Calculated properties

1. Ni3InAl2(110) in P4/mmm, film thickness 8.3 Å: HSE06 hybrid DFT average DOS within approximately ±0.2 eV of the Fermi level 0.328 states/eV per atom